{"formula": "Ir₂Rh₃", "sg": "P-1", "case": "neutral missing iridium atom (VIr) (next to 5 Ir and 7 Rh), 30-site supercell, μ_Rh at the Rh-rich limit", "xc": "r2SCAN+SOC", "remark": "doubtful: it includes the strain energy of another functional's geometry", "energy of formation [eV]": 1.68}
{"formula": "Na₂CdGeO₄", "sg": "I-4", "case": "(100)-oriented surface, 10.3 Å slab", "xc": "HSE06", "EA [eV]": 3.86}
{"formula": "PdGa₃", "case": "thin (100)-oriented layer, ≈8 Å thick, Ga → Si substitution at the outermost Ga sites", "xc": "PBEsol", "average nearest-neighbour interatomic distance [angstrom]": 2.444, "thickness between the outermost atoms [angstrom]": 6.439, "shortest interatomic distance between a substituted site and the remainder of the film [angstrom]": 2.319}
{"formula": "copper fluorosilicate", "sg": "P-1", "xc": "B3PW91", "largest local magnetic moment (spin contribution) [μB]": 0.858}